First-principles data

porous organosilicate glass (SiCOH) with a CH3:Si ratio of 2:3 (Si27C18O45H54 model), reaction Si-CH3 + H2 → Si-H + CH4 of one molecule with one Si-CH3 bond, scission of one 1.83 Å bond chosen for its low-energy product, with 3 O and 1 C around the attacked silicon and 3 H and 1 Si around the leaving carbon, whose other bonds lie 110°, 110° and 111° from it
functional: transition-state theory on r²SCAN+rVV10
remark: not checked against measurements; the glass is a bond-switching model; other bonds change too; no tunnelling or back reaction
log10 of the prefactor in s⁻¹ (including the zero-point term, 25 °C): 11.9
log10 of the rate constant in s⁻¹ (once the molecule is beside the bond, 400 °C): -8.4
log10 of the rate per bond in s⁻¹ (in equilibrium with the gas at 1 bar, 400 °C): -16.2
log10 of the prefactor in s⁻¹ (including the zero-point term, 400 °C): 11.7
log10 of the rate constant in s⁻¹ (once the molecule is beside the bond, 900 °C): 0.0
log10 of the rate per bond in s⁻¹ (in equilibrium with the gas at 1 bar, 900 °C): -6.5

elemental silicon, zinc-fluorine pair (Zn_Si–F_i), charge +1, spin 1, about Cs symmetry, nucleus: F with 1 Si at 1.64 Å and 1 Zn at 2.09 Å, part of the defect, 3.1 Å from the atom with the most spin
functional: r²SCAN on HSE06 geometries
remark: the ground state is unsure; not fully relaxed; sensitive to the k-mesh
net spin on the atom (in its Voronoi cell): 0.024 electrons

Al impurity at the coincidence-matched Cu(111)/Ta(110) (bcc) heterointerface, 1 solute per 0.78 nm², 14:10 surface unit cell match, twist angle 10.2°, Ta strain 3.1% and -2.7%
functional: r2SCAN
remark: not checked against measurements; an idealized interface, with no sites tried inside the Ta; the conductor would break within itself first
free-surface segregation energy from a substitutional site in bulk Cu (negative if bound) (solute on the Ta fracture surface): 0.68 eV

an isolated pair of neutral Sr and Tc atoms, lowest electronic state found
functional: scalar-relativistic r²SCAN
highest occupied orbital energy (2.2 Å apart): -3.51 eV
highest occupied orbital energy (2.4 Å apart): -3.49 eV

gaseous ZrF2(NMe2)2, name: bis(dimethylamido)difluorozirconium
functional: ωB97M-V//ωB97X-D3(BJ)
remark: not checked against measurements
vertical ionization energy: 8.39 eV
adiabatic ionization energy: 7.65 eV

rhombohedral diantimony tritelluride in R-3m, carbon in an interstitial position
functional: r²SCAN+rVV10 with HSE06 band edges
remark: a lower state may be missing; this method missed its lab check
highest stable charge: 0.00 e
lowest stable charge: -2 e

the aqueous cleavage of the Hf-O bond of HfF3-OSi(OH)3 (a cluster model of a silicate of Hf) by water, 3 further explicit waters, in pure water, hydrolysis
functional: ωB97M-V/SMD//B3LYP-D4
remark: this method missed its lab check; no saddle was found, so a constrained structure stands in for it; includes the metal's uptake of water; the metal may hold too few waters; forms with a further bridge, which can be much lower, were left out
Gibbs energy of the transition state relative to the separated reactants (Hf-O breaks, 25 °C): -22.1 kJ/mol

chlorine at the Σ7 (321)[-111] symmetric tilt grain boundary in fcc rhodium, one segregated atom for every 0.81 nm² of boundary
functional: RPBE
remark: the same calculation in r2SCAN missed its lab check
segregation energy from a substitutional site in bulk Rh (negative if bound) (most stable site): -1.46 eV

NH adsorbed on Ni(111), lateral cell area: 0.85 nm²
functional: r²SCAN+rVV10//rev-vdW-DF2
remark: not checked against measurements; the surface itself rearranges; at best metastable in rev-vdW-DF2; its magnetic state may differ from rev-vdW-DF2's
mean formation energy per adsorbate (15.3 per nm², against NH3(g) and H2(g)): 0.78 eV

Ti–ligand bond scission in Ti(CH3CH(CH2)CH3)F3* giving TiF3* + CH3CH(CH2)CH3* over Al-terminated Al3Ti(110)
functional: harmonic transition-state theory on r²SCAN+rVV10//rev-vdW-DF2
remark: the same calculation in rev-vdW-DF2 missed its lab check on barriers; the saddle has no imaginary mode on a rigid slab; the program warned about an electronic state
log10 of the forward rate constant in s⁻¹ (200 °C): 4.3
log10 of the forward rate constant in s⁻¹ (300 °C): 5.9
log10 of the forward rate constant in s⁻¹ (400 °C): 7.0

the reaction Al(CH3CH(CH2)CH3)2(iPr-amd)* → Al(CH3CH(CH2)CH3)(iPr-amd)* + CH3CH(CH2)CH3* on Al/Co-terminated CoAl(110), iPr-amd: N,N'-diisopropylacetamidinate
functional: RPBE//rev-vdW-DF2
remark: this method puts whole depositions too far uphill
reaction energy (each species adsorbed separately): -1.73 eV

Ge-Si bond oxidation in an aqueous medium with HO2⁻ as the oxidant (SiGe represented by a Ge(GeH3)2(OH)-SiH3 cluster), extra explicit H2O: 3, etchant: 1 mol/L, reaction type: multistep oxidation
functional: ωB97M-V/SMD//B3LYP-D4
remark: this method missed its lab check; no saddle was found, so a constrained structure stands in for it
Gibbs energy of the second transition state relative to the separated reactants (Ge-Si breaks, 25 °C): 9.1 kJ/mol

reaction Ti(CH3CH(CH3)O)3N* + H* → Ti(CH3CH(CH3)O)2N* + CH3CH(CH3)OH* on N/Ti-terminated TiN(100)
functional: harmonic transition-state theory on optB88-vdW//rev-vdW-DF2
remark: the same calculation in rev-vdW-DF2 missed its lab check on barriers; the saddle is only one stage's, and another may be higher; DFT didn't follow the whole path
log10 of the forward rate constant in s⁻¹ (200 °C, per site at unit coverages): -2.9
log10 of the forward rate constant in s⁻¹ (300 °C, per site at unit coverages): -0.1
log10 of the forward rate constant in s⁻¹ (400 °C, per site at unit coverages): 1.8
log10 of the backward rate constant in s⁻¹ (300 °C, per site at unit coverages): 9.8

gas-phase reaction Hf(SiH3)(OMe)3 → Hf(SiH3)(OMe)2 + OMe
functional: a collision-limit estimate on ωB97M(2)//PBE0-D3(BJ)
remark: not checked against measurements
log10 of an upper bound on the high-pressure rate constant in s⁻¹ (200 °C): -38.5
log10 of an upper bound on the high-pressure rate constant in s⁻¹ (300 °C): -28.3
log10 of an upper bound on the high-pressure rate constant in s⁻¹ (400 °C): -21.1

a-SiO2 (4.1 OH/nm²), C atom (in C2F3O2; bonded to 3 F and C) of the adsorbed product of the step OH* + CF3COOH → O2CCF3* + H2O, coverage = 0.69/nm2
functional: r²SCAN+rVV10
remark: one small patch, and a learned potential made the glass; the surface is metastable, as it has a lower form; the product may have lower forms
shortest bond length C-F: 1.32 Å
longest bond length C-F: 1.34 Å
bond length C-C: 1.55 Å
height above the adsorbate-free surface's top heavy atom: 0.8 Å

a-InGaZnO (In:Ga:Zn = 1:3:2), Ga atom (bonded to 4 O at 1.79 to 1.90 Å), quenched sample no. 7, free of defects
functional: LAK on r²SCAN geometries
remark: such values missed their lab check; a learned potential made the glass
quadrupole coupling C_Q of ⁷¹Ga: -19.7 MHz